{"compound": "gaseous CHF3", "system": "name: trifluoromethane", "method": "ωB97X-D3(BJ)", "charge on the C atom from Hirshfeld population analysis (HPA) [e]": 0.20, "charge on the H atom from Hirshfeld population analysis (HPA) [e]": 0.07, "Hirshfeld (stockholder) charge of each F atom [e]": -0.09}
{"compound": "Si(110) covered by a monolayer of hydrogen (one atom bound to each uppermost Si)", "system": "reaction aniline → NHPh* + H* (by N-H scission, opening one of the surface's Si-Si bonds), 1.25 nm² cell, gas at 10 Pa", "method": "transition-state theory on HSE06-D3(BJ)//r²SCAN+rVV10", "remark": "r2SCAN+rVV10 missed its lab check on sticking probabilities", "Arrhenius activation energy referenced to the adsorbed state at 250 °C [eV]": 1.46, "base-10 logarithm of the unimolecular rate constant from the adsorbed state in s⁻¹ at 250 °C": -2.6, "log kb (base 10, backward reaction, s⁻¹) at 250 °C": 2.4, "log₁₀ of the forward reaction rate per surface site (s⁻¹) at 250 °C, back reaction ignored": -10.2}
{"compound": "amorphous In-Ga-Zn oxide (In:Ga:Zn = 5:1:3)", "system": "In atom (with a share of the trapped electrons; neighbours O at 2.11, 2.14, 2.16 and 2.16 Å; nearest metal In at 2.80 Å; 5.32 Å from the defect) at interstitial H (charge -1; as a hydroxyl; nearest metals Ga at 2.4 Å, Ga at 2.6 Å, Zn at 2.6 Å, In at 2.7 Å and In at 2.8 Å)", "method": "LAK on r²SCAN geometries", "remark": "such values missed their lab check, which had only other elements; a learned potential made the glass; it may ionize in a larger cell; metals trap two of the electrons, and in HSE06 such forms are almost never as stable as charge +1; includes a lasting rearrangement of the glass", "C_Q (e²qQ/h) of ¹¹⁵In [MHz]": 217, "ηQ": 0.20}
{"compound": "asymmetric 46.4° grain boundary (12 -11 5)/(16 -3 -5) (Σ29) in CsCl-type RhAl", "method": "RPBE", "remark": "not checked against measurements", "specific grain boundary energy [J/m2]": 1.4}
{"compound": "rutile SnO2", "system": "nitrogen at the oxygen position, charge +2, spin 1/2, about C1 symmetry, nucleus: Sn with 5 O at 2.02 to 2.06 Å and 1 N at 2.25 Å, 2.25 Å from the atom with the most spin", "method": "DFT-HSE06", "remark": "this charge is never the stable one; the isotropic part lacks core polarization", "smallest-magnitude ¹¹⁹Sn A-tensor principal component [MHz]": 171, "¹¹⁹Sn HFC tensor principal value (second largest in magnitude) [MHz]": 172, "largest-magnitude principal value of the ¹¹⁹Sn hyperfine tensor [MHz]": 187}
{"compound": "a-SiO2 functionalized with OH at 4.1 groups/nm²", "system": "Si atom (in Cl5Si2; bonded to 3 Cl and Si) of the adsorbed product of the step O-H* + Si2Cl6 → O-Si(SiCl3)Cl2* + HCl (SiCl3 = trichlorosilyl), coverage 0.69 per nm²", "method": "r²SCAN ΔSCF on r²SCAN+rVV10 geometries", "remark": "its lab check passed, but had no case like this; one small patch, and a learned potential made the glass; the surface is metastable, as it has a lower form; the product may have lower forms", "binding energy Eb of the silicon 2p3/2 level with respect to the vacuum level of the surface without adsorbates (calibrated to one measured line) [eV]": 108.66, "Si 2p3/2 chemical shift referenced to the substrate's own Si 2p3/2 line [eV]": -0.20, "initial-state part of BE(Si 2p3/2) − BE(substrate Si 2p3/2) [eV]": 0.51, "relaxation contribution to the Si 2p3/2 chemical shift with respect to the substrate peak [eV]": -0.71}
{"compound": "dissociative ionization of gaseous NbO(OH)2 into Nb(OH)2 + O⁺ + 2 e⁻ by electron impact", "method": "ωB97M-V//ωB97X-D3(BJ)", "remark": "not checked against measurements", "0 K thermochemical limit for the reaction [eV]": 20.99}
{"compound": "SiH2I2 adsorbed on a freestanding MoS2 monolayer with one S vacancy per 16 top-layer S sites", "system": "coverage 0.72 per nm², intact", "method": "rev-vdW-DF2//r²SCAN+rVV10", "remark": "not checked against measurements", "binding energy to the surface (negative if bound) [eV]": -0.50}
{"compound": "bare W(110)", "system": "methoxo(methyl)bis(methylcyclopentadienyl)hafnium adsorbed on a full inhibitor layer of trimethoxy(propyl)silane (bound by Si(nPr)(OMe)3 → SiC5H13O2* + CH2O* + ½ H2; 2.0 per nm²), 1.48 nm² cell, gas at 10 Pa", "method": "transition-state theory on optB88-vdW//r²SCAN+rVV10", "remark": "not checked against measurements; with estimated vibrations", "log10 of the fractional coverage of physisorbed or chemisorbed intact molecules in equilibrium with the gas at 250 °C, not counting reactions": -2.4}
{"compound": "Si-terminated PtSi(011) slab (axes b < a < c) carrying adsorbed HN(CH3)2", "method": "optB88-vdW//rev-vdW-DF2", "remark": "the same calculation in rev-vdW-DF2 missed its lab check", "ΔE_ads (negative for stable adsorption) [eV]": -1.68, "ΔEf (vs. CH4(g), NH3(g), H2(g)) [eV]": 0.20}
{"compound": "hydroxylated ZrO2(-111) in the monoclinic phase, with 4.5 bridging OH/nm²", "system": "aniline adsorbed, 1.33 nm² cell, gas at 10 Pa", "method": "transition-state theory on rev-vdW-DF2//r²SCAN+rVV10", "remark": "not checked against measurements; includes a rearrangement of the surface", "log10 of the fractional coverage of physisorbed or chemisorbed intact molecules in equilibrium with the gas at 250 °C, not counting reactions": -0.5}
{"compound": "gas-phase dissociative ionization e⁻ + Al(NEtMe2) → Al⁺ + NEtMe2 + 2 e⁻", "method": "PBE0-D3(BJ)//ωB97X-D3(BJ)", "remark": "not checked against measurements", "0 K thermochemical limit for the reaction [eV]": 6.83}
{"compound": "clean Mo(110)", "system": "reaction Ta(NtBu)(NMe2)3 → Ta(NMe2)3* + NtBu* (Ta(NtBu)(NMe2)3 = (tert-butylimido)tris(dimethylamido)tantalum), 1.12 nm² cell", "method": "RPBE//r²SCAN+rVV10", "remark": "not checked against measurements", "ΔE_rxn (separated reactants → adsorbed products, surface annealed) [eV]": -0.77}
{"compound": "clean Pt(111)", "system": "one impact of a neutral 4 eV Xe atom, incident at 45° from the normal, on a line that passes 0.97 Å from Pt at the top and 1.34 Å from Pt at the top, slab at 0 K, at the moment of the greatest force on the projectile", "method": "PBEsol on r²SCAN geometries", "remark": "not checked against measurements; one trajectory, not a mean", "potential energy relative to the slab at rest and the projectile at infinity [eV]": 1.04}
{"compound": "P42/nmc tetragonal ZrO2, Sr on 3.12% of cation sites, compensating O vacancies on 1.56% of O sites", "system": "clamped to the polar phase's (001) plane at -2% biaxial strain, in its own lowest orientation, one quasi-random Zr31SrO63 cell", "method": "DFT-r2SCAN", "remark": "not checked against measurements", "smallest pseudocubic lattice constant [Å]": 4.976, "intermediate pseudo-cubic cell parameter [Å]": 5.191, "largest of the three pseudocubic cell lengths [Å]": 5.248}
{"compound": "otherwise clean GaAs(111)A-2×2", "system": "reaction H* + H* → H2(g) (recombinative desorption) at two bonded surface atoms (Ga-H and As-H), 1.66 nm² cell", "method": "transition-state theory on rev-vdW-DF2//r²SCAN+rVV10", "remark": "r2SCAN+rVV10 missed its lab check on barriers; a higher saddle may lie on the way", "decadic logarithm of the kinetic constant for passing over the barrier, k in s⁻¹, at 400 °C": 4.9, "decadic logarithm of the kinetic constant for passing over the barrier, k in s⁻¹, at 550 °C": 6.4, "decadic logarithm of the kinetic constant for passing over the barrier, k in s⁻¹, at 700 °C": 7.5}